Calculated properties

* clean silicon (100) surface with p(2×2) ordering of buckled dimers, reaction SiHCl3 → SiHCl2* + Cl*, 10 Pa gas pressure, 1.18 nm² cell: transition-state theory on optB88-vdW//r²SCAN+rVV10 (remark: r2SCAN+rVV10 missed its lab check on sticking probabilities; a lower path may exist) log10 of the net rate per site in s⁻¹ at 150 °C, ignoring competing reactions 2.7, log10 of the net rate per site in s⁻¹ at 250 °C, ignoring competing reactions 2.2, log10 of the net rate per site in s⁻¹ at 350 °C, ignoring competing reactions 1.8, log10 of the net rate per site in s⁻¹ at 450 °C, ignoring competing reactions 1.6
* Re6 cluster adsorbed on clean alpha-Al2O3(0001), no reaction with the surface: DFT-PBEsol (remark: the same calculation in r2SCAN+rVV10 missed its lab check; the flat form isn't level) energy of the heaped or upright form less the flat-lying form 0.40 eV
* ZnGaInO4 in P2/m, O_i-H_i complex, ordered cation arrangement, net magnetization 1 μB (q = 0), 0 μB (q = -1): DFT (r2SCAN) (remark: one charge is never the lowest (negative U); this method missed its lab check) E(-/0) - E_VBM 0.61 eV, E_CBM - E(-/0) 1.18 eV
* CCCH(O)O adsorbed on Mo(321): rev-vdW-DF2 (remark: this method missed its lab check) formation energy E_f with respect to gaseous CH4, H2O and H2 1.61 eV
* bare monoclinic HfO2(001), C atom (bonded to 3 H and C) of intact adsorbed EtSH, coverage 0.95 per nm²: r²SCAN+rVV10 (remark: the surface is metastable, as it has a lower form; at best metastable, as a reacted form is lower) interatomic distance between bonded C and H atoms 1.09 Å, bond distance R(C–C) 1.52 Å, perpendicular height above the outermost heavy atom of the adsorbate-free substrate 3.1 Å
* β-Si3N4(0001) with 6.0 OH and 6.0 NH per nm², bis(cyclopentadienyl)dihydridomolybdenum adsorbed, 1.50 nm² cell: rev-vdW-DF2//r²SCAN+rVV10 (remark: not checked against measurements; the slab has a lower form) molecular ΔE_ads (negative for binding) -0.74 eV
* amorphous SiO2 with a methylated surface, used as a model of SiOCH, having 2.8 Si-CH3 and 1.4 OH per square nanometer, reaction C4H12NSi* + NH3 → C4H14N2Si + H* at a full inhibitor layer of bis(dimethylamino)dimethylsilane (bound by SiMe2(NMe2)2 + H* → SiC4H12N* + C2H7N; 0.7 per nm²), 10 Pa gas pressure, 1.45 nm² cell: transition-state theory on r²SCAN+rVV10 (remark: this method missed its lab check on layers' densities and losses; one patch of a glass that a learned potential made; the slab may have a lower form) log10 of the net rate per site in s⁻¹ at 150 °C, ignoring competing reactions -14.5, log10 of the net rate per site in s⁻¹ at 250 °C, ignoring competing reactions -11.7, log10 of the net rate per site in s⁻¹ at 350 °C, ignoring competing reactions -9.8, log10 of the net rate per site in s⁻¹ at 450 °C, ignoring competing reactions -8.4
* one Ar atom on free-standing graphene with a ten-atom hole (two fused rings) whose 8 rim atoms each carry one H, at the penetration transition state: r²SCAN+rVV10 highest harmonic wavenumber of the guest with the sheet frozen 156 cm^-1
* CHCCHCCCHCHO_ads on ruthenium (10-11): detailed balance with unit sticking on r²SCAN+rVV10//rev-vdW-DF2 (remark: the same calculation in rev-vdW-DF2 missed its lab check on binding energies) base-10 logarithm of the desorption rate constant in s⁻¹ at 200 °C -68.6, base-10 logarithm of the desorption rate constant in s⁻¹ at 300 °C -52.9, base-10 logarithm of the desorption rate constant in s⁻¹ at 400 °C -41.8
* bare W(110), reaction C3H9Si* + H2O → C3H10Si + OH* at a full inhibitor layer of chlorotrimethylsilane (bound by SiMe3Cl → SiC3H9* + Cl*; 2.0 per nm²), 1.48 nm² cell, gas at 10 Pa: transition-state theory on rev-vdW-DF2//r²SCAN+rVV10 (remark: r2SCAN+rVV10 missed its lab check on layers' densities and losses; the products lie above the transition state) log10 of the reactive uptake coefficient at 250 °C -1.6
* Os2Al3 in I4/mmm: RPBE (remark: not checked against measurements) a-axis Drude plasma energy squared 23.8 eV², cc component of the squared intraband plasma frequency, (ħω_p,cc)² 5.69 eV²
* Pd5La3Si in Imma, after r2SCAN structural relaxation, unit cell with a < c < b: DFT (r2SCAN) ρ₀λ product along a (constant mean free path approximation) 26.1 ×10⁻¹⁶ Ω m², ρ₀λ product along b (constant mean free path approximation) 33.5 ×10⁻¹⁶ Ω m², c-axis ρ₀λ figure of merit in the constant-mean-free-path approximation 34.6 ×10⁻¹⁶ Ω m², resistivity scaling figure of merit ρλ (constant-λ approximation, from orientation-averaged σ) 30.9 ×10⁻¹⁶ Ω m²
* gas-phase reaction e + TaCl4(NH2) → NH2⁺ + TaCl4 + 2e: B2GP-PLYP-D3(BJ)//ωB97X-D3(BJ) (remark: not checked against measurements) Eth (thermochemical, 0 K) 14.81 eV
* rutile SnO2 in P42/mnm, Mg_Sn defect, charge +1, spin 3/2, about Cs symmetry, nucleus: Sn with 6 O at 2.02 to 2.08 Å, 4.26 Å from the atom with the most spin, mean of 2 alike: PBEsol on HSE06 geometries (remark: a lower, rearranged state exists; the ground state is unsure; not a gapped ground state in this method; the isotropic part lacks core polarization) Fermi contact term of the ¹¹⁹Sn hyperfine interaction 19.1 MHz, anisotropic part (A∥ − a)/2 of the ¹¹⁹Sn hyperfine interaction -0.15 MHz
* wurtzite-phase Al0.67Sc0.33N(0001) layer between two platinum (111) contacts held at the same potential, 8 cation planes thick, ordered alloy with zigzag chains of the rarer cation, fcc Pt strained to fit the film, abrupt single-domain model, with 1/3 N removed for each outermost cation at its top interface, polarized toward the top interface, at the interface that the polarization points toward: r²SCAN+rVV10 (remark: not checked against measurements) density of atomic contacts across the interface between film-side Al and electrode-side Pt 21.7 per nm², shortest distance from a film aluminum atom to an electrode platinum atom 2.41 Å, mean contact distance between the film's aluminum and the electrode's platinum atoms 2.58 Å, density of atomic contacts across the interface between film-side Sc and electrode-side Pt 14.5 per nm², shortest distance from a film scandium atom to an electrode platinum atom 2.60 Å, mean contact distance between the film's scandium and the electrode's platinum atoms 2.83 Å
* wurtzite ZnO with Sr on 16.7% of the cation sites, stress-free, one quasi-random Zn40Sr8O48 cell: DFT-PBEsol (remark: not checked against measurements) a-axis length 3.346 Å, lattice constant c 5.307 Å